Ba2O6SbYb (No. 225) by r2SCAN and PBEsol+U -> highest polar LO phonon frequency 698 1/cm